ScGaMgO₄ (scandium gallium magnesium oxide) [R3m, No. 160], Ag_Mg, 1 in 4
functional: LDA
net spin magnetisation per cell: 0.975 μB
maximum spin magnetic moment on a single atom: 0.389 μB

VNbO₄ (vanadium niobium oxide) [Pmma, No. 51], Ta_Nb, 1 in 4
functional: r2SCAN
net spin magnetisation per cell: 8 μB
maximum spin magnetic moment on a single atom: 1.421 μB

Rb2CoS2 [Ibam], Sr substituting for Rb, 1 in 12
functional: r²SCAN+rVV10
remark: not the ground state
net spin magnetisation per cell: 17 μB
maximum spin magnetic moment on a single atom: 2.418 μB

Be₂STe [I4̄2d, No. 122], As_S, 1 in 8
functional: DD-RSH-CAM
remark: doubtful
net spin magnetisation per cell: 1 μB

4H-silver, Mo_Ag (site 1 of 2), 1 in 36
functional: r2SCAN
remark: doubtful
net spin magnetisation per cell: 3.412 μB
maximum spin magnetic moment on a single atom: 2.987 μB

Rb₄IrO₄ (rubidium iridium oxide) [I4/m, No. 87], neutral V_O, 36-atom cell
functional: r2SCAN
remark: not the ground state; doubtful
net spin magnetisation per cell: 8 μB
maximum spin magnetic moment on a single atom: 1.281 μB

Mg₄STe₃ [Pmn2₁, No. 31], As_S, 1 in 4
functional: LDA
net spin magnetisation per cell: 0.993 μB
maximum spin magnetic moment on a single atom: 0.243 μB

In3Ga3S2Se4 [P3m1], Cl substituting for Se (site 1 of 4), 1 in 12
functional: rVV10
remark: doubtful
net spin magnetisation per cell: 0.320 μB
maximum spin magnetic moment on a single atom: 0.033 μB

intermetallic MoCuAl₄ [P4/mmm, No. 123], Cr_Mo, 1 in 4
functional: PBEsol
remark: doubtful
net spin magnetisation per cell: 1.454 μB

MgCdS₂ (magnesium cadmium sulfide) [P4̄m2, No. 115], Au_Mg, 1 in 8
functional: r2SCAN
net spin magnetisation per cell: 1 μB
maximum spin magnetic moment on a single atom: 0.308 μB

Sr₂HfPtO₆ (strontium hafnium platinum oxide) [C2/m, No. 12], In_Hf, 1 in 4
functional: HSE06
remark: doubtful
net spin magnetisation per cell: 0.500 μB
maximum spin magnetic moment on a single atom: 0.061 μB

AgGaGeSe₄ [I4̄, No. 82], neutral V_Ga, 56-atom cell
functional: r2SCAN
net spin magnetisation per cell: 1 μB
maximum spin magnetic moment on a single atom: 0.272 μB

Ga6N3P2As [C222], Hg substituting for Ga (site 2 of 2), 8.33% Hg
functional: PBEsol
net spin magnetisation per cell: 0.924 μB
maximum spin magnetic moment on a single atom: 0.125 μB

Ca2PtO4 [Cmmm], N substituting for O (4-fold site), 1 in 16
functional: Hartree-Fock
net spin magnetisation per cell: 1 μB
maximum spin magnetic moment on a single atom: 0.919 μB

Li2MnF5 [C2/c], neutral F vacancy (next to 2 Li and 1 Mn), 32-atom cell
functional: PBEsol
net spin magnetisation per cell: 0.998 μB
maximum spin magnetic moment on a single atom: 4.071 μB

Cs2MoBr6 [Fm-3m], neutral He interstitial, 36-atom cell
functional: HSE06
net spin magnetisation per cell: 8 μB
maximum spin magnetic moment on a single atom: 1.771 μB

Sb4Se3Te3, Sn substituting for Sb (site 1 of 4) in a sheet, 12.5% Sn
functional: PBEsol
remark: doubtful: the moment doesn't fit the electron count, so bands are partly filled on this k-mesh
net spin magnetisation per cell: 0.778 μB
maximum spin magnetic moment on a single atom: 0.127 μB

P₄N₆O [Pnnm, No. 58], Se_N (3-fold site), 1 in 24
functional: rev-vdW-DF2
net spin magnetisation per cell: 1 μB
maximum spin magnetic moment on a single atom: 0.204 μB

KC₂N₂I [C2/m, No. 12], B_C, 1 in 8
functional: TASK
net spin magnetisation per cell: 1 μB
maximum spin magnetic moment on a single atom: 0.340 μB

wolframite InTaO4 [P2/c], Pt substituting for In, 12.5% Pt
functional: r2SCAN
net spin magnetisation per cell: 1 μB
maximum spin magnetic moment on a single atom: 0.574 μB

NiTa2O6 [P42/mnm], Cr substituting for Ni, 25% Cr
functional: LDA+U
remark: doubtful: the moment doesn't fit the electron count, so bands are partly filled on this k-mesh
net spin magnetisation per cell: 9.215 μB
maximum spin magnetic moment on a single atom: 3.147 μB

Mn₂Cr₃AlS₈ (manganese chromium aluminum sulfide) [R3̄m, No. 166], neutral Sᵢ, 28-atom cell
functional: r2SCAN
net spin magnetisation per cell: 2 μB
maximum spin magnetic moment on a single atom: 4.306 μB

Ca₆TiO₈ (calcium titanium oxide) [Fm3̄m, No. 225], neutral V_Ca, 30-atom cell
functional: PBEsol
remark: doubtful: the moment doesn't fit the electron count, so bands are partly filled on this k-mesh
net spin magnetisation per cell: 1.899 μB
maximum spin magnetic moment on a single atom: 0.252 μB

tetragonal barium titanate [P4mm, No. 99], W_Ti, 1 in 8
functional: mTASK
remark: doubtful
net spin magnetisation per cell: 2 μB